Calculations on O24Sb14W (P1, triclinic) with a calculation of effective masses (r2SCAN on HSE06's structure, without spin-orbit coupling) (remark: or more) yield a mh* along the heaviest direction of 50 m_e. Calculations on Ca6InZn2 (P-62m, hexagonal) with r2SCAN+rVV10 yield a crystal density of 2.91 g cm⁻³, an energy relative to competing phases of 39 meV atom⁻¹, an atomization energy per atom of 2.38 eV/atom and a density of states at the Fermi energy of 0.48 per eV per atom.